Computed values

Compound & Symmetry & Case & Method & γ_surf [J m⁻²] \\
\hline
alpha-Zn2V2O7(111) slab & C2/c & top layer O, then O, O and ZnV2O & r²SCAN & 0.7 \\
monoclinic BeSnAsP(010) slab & Cc & top layer As, then Sn & r²SCAN & 0.9 \\
orthorhombic Ca2PdAuAl4(010) slab & Amm2 & top layer Ca2PdAuAl4, then Ca2PdAuAl4 & r²SCAN & 1.3 \\
tetragonal LaCo2Ge2(103) slab & I4/mmm & top layer Co, then Ge & r²SCAN & 1.1 \\
CsCl-type CaPd & Pm-3m & (111) surface, ending in half a plane of Ca over Pd & r²SCAN & 1.0 \\
monoclinic K2AgF4(11-1) slab & - & top layer KF, then F, F, KF and 2 Ag & r²SCAN & 0.3 \\
CdGeO3 ilmenite & R-3 & (10-11) surface, ending in O over Ge & r²SCAN & 1.0 \\
rhombohedral Hf5CN4(10-110) slab & R-3m & top layer Hf5CN4, then Hf5CN4 & r²SCAN & 1.7 \\